First-principles data

Compound	Symmetry	System	Functional	V/N [Å³ per atom]
Ce2CoNi3	R-3m	-	DFT (PBE)	15.3
AuGaCl5	C222	non-spin-polarized	r2SCAN+D4	33.3